{"compound": "(100) silicon with a 2×1 dimer reconstruction and every dimer atom singly H-terminated", "system": "etch step F2(g) → F (on the site's neighbour Si) + F (on the site's neighbour Si), with the surface's Si-Si and Si-Si parted (the first reaction of F2 near the C-Si back bond of (*Si)2(*SiH)CH; C in place of the reacting Si atom), A_cell = 1.18 nm²", "method": "r2SCAN+rVV10", "remark": "its k-points omit Γ, so the gap may be too wide", "computed gap of the thin slab with its surface states (before the step) [eV]": 1.65, "computed gap of the thin slab with its surface states (with the products adsorbed) [eV]": 0.70}
{"compound": "pristine rutile SnO2(110)", "system": "etch step *SnCl2 + HCl(g) → *SnCl2-Cl + H (on 1 O) (HCl splitting its H-Cl bond; once the site has reacted with 2 HCl), A_cell = 1.29 nm²", "method": "HSE06-D3(BJ)//r2SCAN+rVV10", "remark": "sensitive to the slab's thickness", "computed gap of the thin slab with its surface states (before the step) [eV]": 2.15, "highest occupied level of the slab (before the step, relative to vacuum) [eV]": -8.31, "lowest unoccupied level of the slab (before the step, relative to vacuum) [eV]": -6.16}
{"compound": "low-cristobalite SiO2(101) carrying 4.9 single (Q³) SiOH groups per 100 Å²", "system": "reaction O-Al(OH)(OiPr)* + H2O → O-Al(OH)2* + iPrOH (co-reactant's ligand exchange; following O-H* + AlMe2(OiPr) → O-AlMe(OiPr)* + CH4 and then O-AlMe(OiPr)* + H2O → O-Al(OH)(OiPr)* + CH4; the grafted Al is bonded to one O and one OH of the surface), A_cell = 1.63 nm²", "method": "r2SCAN+rVV10", "computed gap of the thin slab with its surface states (before the step) [eV]": 5.51, "computed gap of the thin slab with its surface states (at the transition state) [eV]": 6.18, "computed gap of the thin slab with its surface states (after the step, with any gaseous product gone) [eV]": 5.92}
{"compound": "Si0.5Ge0.5(100)-(2×1), with one Cl on each dimer atom", "system": "etch step (*Ge)GeCl3 + HCl(g) → *GeH + GeCl4(g) (HCl breaking the last Ge-Ge back bond; once the site has reacted with 2 Cl2), at the Ge that starts bonded to Cl at 2.17, Cl at 2.17, Cl at 2.18 and Ge at 2.57 Å, whose 2.57 Å bond breaks, 1.22 nm² cell", "method": "HSE06-D3(BJ)//r2SCAN+rVV10", "remark": "includes the strain of a crowded layer; its k-points omit Γ, so the gap may be too wide; may include the relief of strain in an etched pit; one random arrangement of the alloy", "computed gap of the thin slab with its surface states (after the step, with any gaseous product gone) [eV]": 2.06, "highest occupied level of the slab (after the step, with any gaseous product gone, relative to vacuum) [eV]": -6.62, "lowest unoccupied level of the slab (after the step, with any gaseous product gone, relative to vacuum) [eV]": -4.56}
{"compound": "β-Si3N4(0001) (F: 6.0 nm⁻², NH: 6.0 nm⁻²)", "system": "etch step (*N)2(*NH)SiF + HF(g) + NH3(g) → (*N)(*NH)SiF2 + *NH + NH3(g) (HF breaking the Si-N back bond (to *N), with NH3 as the proton's relay), A_cell = 1.50 nm²", "method": "r2SCAN+rVV10", "remark": "one edge is a state of the slab's back; the product has a lower form", "computed gap of the thin slab with its surface states (after the step, with any gaseous product gone) [eV]": 4.61}
{"compound": "a-Si2N2O (1.7 NH2 nm⁻², 3.4 OH nm⁻², 3.4 NH nm⁻²)", "system": "etch step (*NH)(*O)SiF2 + HF(g) → (*O)SiF3···*NH2 (HF adding across the Si-N back bond, with a neighbouring group of the surface as the proton's relay; once the site has reacted with 1 HF), 1.18 nm² cell, at the silicon atom that initially has bonds of 1.58 and 1.60 Å to fluorine, 1.62 Å to oxygen and 1.68 Å to nitrogen", "method": "HSE06-D3(BJ)//r2SCAN+rVV10", "remark": "one patch of a glass that a learned potential made; one site of one small amorphous model; the surface is metastable, as it has a lower form", "computed gap of the thin slab with its surface states (before the step) [eV]": 5.14, "highest occupied level of the slab (before the step, relative to vacuum) [eV]": -6.16, "lowest unoccupied level of the slab (before the step, relative to vacuum) [eV]": -1.03}
{"compound": "H/4H-SiC(000-1) at a coverage of one H on every surface C site", "system": "etch step (*Si)3CH + HF(g) → (*Si)3CF + H2(g) (HF replacing H), A_cell = 0.98 nm²", "method": "HSE06-D3(BJ)//r2SCAN+rVV10", "remark": "on the hexagonally stacked one of this polytype's two terraces", "computed gap of the thin slab with its surface states (before the step) [eV]": 3.52, "highest occupied level of the slab (before the step, relative to vacuum) [eV]": -4.48, "lowest unoccupied level of the slab (before the step, relative to vacuum) [eV]": -0.96, "computed gap of the thin slab with its surface states (at the transition state) [eV]": 1.62, "computed gap of the thin slab with its surface states (after the step, with any gaseous product gone) [eV]": 3.46, "highest occupied level of the slab (after the step, with any gaseous product gone, relative to vacuum) [eV]": -4.90}
{"compound": "bare (110) surface of GaAs", "system": "etch step *GaF + F2(g) → *GaF-F + F (on 1 As), where F is shared with Ga (F2 splitting its F-F bond; once the site has reacted with 1 F2), A_cell = 1.35 nm²", "method": "r2SCAN+rVV10", "remark": "its k-points omit Γ, so the gap may be too wide; the molecule first splits at other atoms; the saddle covers only a later part of the step", "computed gap of the thin slab with its surface states (at the transition state) [eV]": 1.63}
{"compound": "wurtzite-phase ZnO(0001) with a bridging OH density of 5.6 nm⁻²", "system": "etch step *Zn + *OH + HF(g) + H2O(g) → *Zn-F + H2O(g) + H2O(g) (HF turning OH into H2O, with H2O as the proton's relay), A_cell = 1.08 nm²", "method": "HSE06-D3(BJ)//r2SCAN+rVV10", "remark": "the polar slab has an unscreened field", "computed gap of the thin slab with its surface states (before the step) [eV]": 2.83, "highest occupied level of the slab (before the step, relative to vacuum) [eV]": -5.01, "lowest unoccupied level of the slab (before the step, relative to vacuum) [eV]": -2.18}
{"compound": "hydroxylated bixbyite In2O3(111), with 3.4 bridging OH per nm²", "system": "reaction O-H* + SiCl4 → O-SiCl3* + HCl (first ligand exchange), 1.78 nm² cell", "method": "HSE06-D3(BJ)//r2SCAN+rVV10", "remark": "the saddle covers only a later part of the step", "computed gap of the thin slab with its surface states (at the transition state) [eV]": 2.72}
{"compound": "bare hexagonal La2O3(0001)", "system": "etch step Br2(g) → Br and Br, at the surface (Br2 breaking its Br-Br bond), 1.20 nm² cell", "method": "HSE06-D3(BJ)//r2SCAN+rVV10", "computed gap of the thin slab with its surface states (before the step) [eV]": 5.38, "highest occupied level of the slab (before the step, relative to vacuum) [eV]": -6.45, "lowest unoccupied level of the slab (before the step, relative to vacuum) [eV]": -1.07, "computed gap of the thin slab with its surface states (with the products adsorbed) [eV]": 3.52}
{"compound": "bare AlN(10-10)", "system": "etch step CCl4(g) → CCl3 (on 2 Al) + Cl (on 1 Al), where the CCl3 is held only through its Cl, with no bond from its C to the surface (CCl4 breaking its C-Cl bond), 0.93 nm² cell", "method": "HSE06-D3(BJ)//r2SCAN+rVV10", "remark": "a far lower form of the product probably exists", "computed gap of the thin slab with its surface states (with the products adsorbed) [eV]": 1.92}
{"compound": "clean AlN(0001)-2×2 with Al adatoms", "system": "neutral Y atom on Al's site, 1.00 nm² cell", "method": "r2SCAN+rVV10", "remark": "includes a rearrangement of the surface; its k-points omit Γ, so the gap may be too wide", "computed gap of the thin slab with its surface states (with Y in the fifth atomic layer) [eV]": 1.42}
{"compound": "Ge(100)-(2×1), with one H on each dimer atom", "system": "etch step (*Ge)GeCl3 → *GeCl + GeCl2(g) (GeCl2 leaving; once the site has reacted with 2 HCl), 1.28 nm² cell", "method": "HSE06-D3(BJ)//r2SCAN+rVV10", "remark": "its k-points omit Γ, so the gap may be too wide", "computed gap of the thin slab with its surface states (before the step) [eV]": 1.83, "highest occupied level of the slab (before the step, relative to vacuum) [eV]": -5.66, "lowest unoccupied level of the slab (before the step, relative to vacuum) [eV]": -3.83}
{"compound": "hydroxylated α-Al2O3(0001) with 15.3 bridging OH per nm²", "system": "reaction O-H* + InMe2(dmp) → O-InMe(dmp)* + CH4 (first ligand exchange; dmp = 3-dimethylaminopropyl), A_cell = 1.37 nm²", "method": "HSE06-D3(BJ)//r2SCAN+rVV10", "computed gap of the thin slab with its surface states (before the step) [eV]": 5.60, "highest occupied level of the slab (before the step, relative to vacuum) [eV]": -6.36, "lowest unoccupied level of the slab (before the step, relative to vacuum) [eV]": -0.76, "computed gap of the thin slab with its surface states (after the step, with any gaseous product gone) [eV]": 5.10, "highest occupied level of the slab (after the step, with any gaseous product gone, relative to vacuum) [eV]": -5.93, "lowest unoccupied level of the slab (after the step, with any gaseous product gone, relative to vacuum) [eV]": -0.83}
{"compound": "bare amorphous InGaZnO4", "system": "reaction ZrCl4 → ZrCl3* + Cl* (dissociative adsorption), 1.16 nm² cell", "method": "HSE06-D3(BJ)//r2SCAN+rVV10", "remark": "one patch of a glass that a learned potential made", "computed gap of the thin slab with its surface states (before the step) [eV]": 2.99, "highest occupied level of the slab (before the step, relative to vacuum) [eV]": -8.02, "lowest unoccupied level of the slab (before the step, relative to vacuum) [eV]": -5.03, "computed gap of the thin slab with its surface states (at the transition state) [eV]": 2.90, "computed gap of the thin slab with its surface states (with the products adsorbed) [eV]": 2.68}
{"compound": "strained H:Si(001)-2×1 (ε∥ = −1.5%)", "system": "neutral In atom on Si's site, A_cell = 2.29 nm²", "method": "HSE06-D3(BJ)//r2SCAN+rVV10", "remark": "its electronic state is in doubt; its k-points omit Γ, so the gap may be too wide", "computed gap of the thin slab with its surface states (with In in the third atomic layer (between the dimer rows)) [eV]": 0.45, "highest occupied level of the slab (with In in the third atomic layer (between the dimer rows), relative to vacuum) [eV]": -5.22, "lowest unoccupied level of the slab (with In in the third atomic layer (between the dimer rows), relative to vacuum) [eV]": -4.77, "computed gap of the thin slab with its surface states (with In in the third atomic layer (under a dimer row)) [eV]": 0.45, "highest occupied level of the slab (with In in the third atomic layer (under a dimer row), relative to vacuum) [eV]": -5.26, "lowest unoccupied level of the slab (with In in the third atomic layer (under a dimer row), relative to vacuum) [eV]": -4.81}
{"compound": "bare Cu2O(111)", "system": "reaction Si2Cl6 → SiCl3* + SiCl3* (dissociative adsorption; SiCl3 = trichlorosilyl), A_cell = 1.24 nm²", "method": "HSE06-D3(BJ)//r2SCAN+rVV10", "computed gap of the thin slab with its surface states (before the step) [eV]": 2.05, "highest occupied level of the slab (before the step, relative to vacuum) [eV]": -5.84, "lowest unoccupied level of the slab (before the step, relative to vacuum) [eV]": -3.79}
{"compound": "strained H:Si(001)-2×1 (ε∥ = −3.0%)", "system": "neutral Bi atom on Si's site, A_cell = 2.22 nm²", "method": "HSE06-D3(BJ)//r2SCAN+rVV10", "remark": "its k-points omit Γ, so the gap may be too wide; the dopant has lost some of that site's bonds", "computed gap of the thin slab with its surface states (with Bi in the top atomic layer) [eV]": 1.32, "highest occupied level of the slab (with Bi in the top atomic layer, relative to vacuum) [eV]": -5.06, "lowest unoccupied level of the slab (with Bi in the top atomic layer, relative to vacuum) [eV]": -3.74}
{"compound": "bare (100) surface of MgO", "system": "etch step CCl4(g) → CCl3 (on 2 Mg) + Cl (on 2 Mg), where the CCl3 is held only through its Cl, with no bond from its C to the surface (CCl4 breaking its C-Cl bond), A_cell = 1.41 nm²", "method": "HSE06-D3(BJ)//r2SCAN+rVV10", "remark": "the saddle may be that of another motion", "computed gap of the thin slab with its surface states (at the transition state) [eV]": 1.67}
{"compound": "hydroxylated monoclinic ZrO2(-111) with 2.3 terminal OH, 2.3 bridging OH and 2.3 H2O per nm²", "system": "etch step *Zr + *OH + HI(g) → *Zr-I + H2O(g) (HI turning OH into H2O), A_cell = 1.33 nm²", "method": "HSE06-D3(BJ)//r2SCAN+rVV10", "computed gap of the thin slab with its surface states (before the step) [eV]": 5.58, "highest occupied level of the slab (before the step, relative to vacuum) [eV]": -7.37, "lowest unoccupied level of the slab (before the step, relative to vacuum) [eV]": -1.79, "computed gap of the thin slab with its surface states (after the step, with any gaseous product gone) [eV]": 4.45, "highest occupied level of the slab (after the step, with any gaseous product gone, relative to vacuum) [eV]": -6.68, "lowest unoccupied level of the slab (after the step, with any gaseous product gone, relative to vacuum) [eV]": -2.23}
{"compound": "(10-10)-oriented GaN functionalized with a single NH2 at every surface Ga site and a single H at every surface N site", "system": "reaction N-H* + InMe3 → N-InMe2* + CH4 (first ligand exchange), A_cell = 0.99 nm²", "method": "r2SCAN+rVV10", "computed gap of the thin slab with its surface states (before the step) [eV]": 2.56, "computed gap of the thin slab with its surface states (at the transition state) [eV]": 1.37, "computed gap of the thin slab with its surface states (after the step, with any gaseous product gone) [eV]": 2.03}
{"compound": "GaP(001)-2×4 mixed-dimer surface, clean", "system": "reaction H2S(g) → SH* + H* (dissociative adsorption; SH goes to the Ga atom and H to the P atom) at the two atoms of one dimer (bare Ga and bare P), A_cell = 2.36 nm²", "method": "HSE06-D3(BJ)//r2SCAN+rVV10", "remark": "its k-points omit Γ, so the gap may be too wide", "computed gap of the thin slab with its surface states (before the step) [eV]": 1.94, "highest occupied level of the slab (before the step, relative to vacuum) [eV]": -5.05, "lowest unoccupied level of the slab (before the step, relative to vacuum) [eV]": -3.12, "computed gap of the thin slab with its surface states (at the transition state) [eV]": 1.95, "computed gap of the thin slab with its surface states (with the products adsorbed) [eV]": 1.92}